DFT results

PBEsol predicts that the (010) surface of AuSe (C2/m) (3.7 Å film) has a N(E) within ~0.2 eV of E_F of 0.216 states/eV per atom.
PBEsol gives the (100) surface of LaFeSi (P4/nmm, no. 129) (film thickness 10.1 Å) a N(E) within ~0.2 eV of E_F of 1.290 states/eV per atom.
r²SCAN predicts that the (001) surface of FeB-type titanium monosilicide (film thickness 9.9 Å) has a N(E) within ~0.2 eV of E_F of 0.768 states/eV per atom.
r²SCAN gives a (11-20) film of PtNiAl3 (about 8 Å thick, with Ge for the outermost Al) a N(E) within ~0.2 eV of E_F of 0.363 states/eV per atom.
PBE gives TiGeSi (Fdd2, no. 43) a N(E) within ~0.2 eV of E_F of 0.363 states/eV per atom.
PBE gives Ni2GeSi (P21, no. 4) a N(E) within ~0.2 eV of E_F of 0.357 states/eV per atom.
optB88-vdW predicts that the (11-20) surface of Ge3C (P3m1, no. 156) (film thickness 9.1 Å) (remark: doubtful) has a N(E) within ~0.2 eV of E_F of 0.148 states/eV per atom.
PBE+D3(BJ) predicts that a nanosheet of TaWSe4 (Pmmn, no. 59) (2-layer slab) has a N(E) within ~0.2 eV of E_F of 0.541 states/eV per atom.
r²SCAN+rVV10 gives molybdenum diphosphide (Cmc21, no. 36) a N(E) within ~0.2 eV of E_F of 0.159 states/eV per atom.
PBE predicts that SiPb (P63mc, no. 186) (remark: doubtful) has a N(E) within ~0.2 eV of E_F of 0.074 states/eV per atom.
rev-vdW-DF2 predicts that a nanosheet of MoReS2Se2 (Cm, no. 8) (2-layer slab) has a N(E) within ~0.2 eV of E_F of 0.437 states/eV per atom.
revPBE predicts that NiCuSi (F-43m, no. 216) has a N(E) within ~0.2 eV of E_F of 0.519 states/eV per atom, a mean carrier speed at the Fermi energy of 7.717 10⁵ m/s, a Hill shear modulus of 10.50 GPa, a Hill Young's modulus E_H of 30.67 GPa, an elastic constant C11 of 153.8 GPa and an elastic constant C12 of 116.5 GPa.
revPBE+D3(BJ) gives the (001) surface of Ag2CuAl2 (Immm, no. 71) (film thickness 13.6 Å) (remark: doubtful) a N(E) within ~0.2 eV of E_F of 0.483 states/eV per atom.
PBE predicts that TiIrO4 (Cmmm, no. 65) has a N(E) within ~0.2 eV of E_F of 0.376 states/eV per atom.
PBE predicts that the (11-20) surface of TiRh (R-3m, no. 166) (film thickness 7.3 Å) has a N(E) within ~0.2 eV of E_F of 1.150 states/eV per atom.
PBEsol gives the (111) surface of NaPb3 (Pm-3m, no. 221) (film thickness 16.8 Å) (remark: doubtful) a N(E) within ~0.2 eV of E_F of 0.544 states/eV per atom.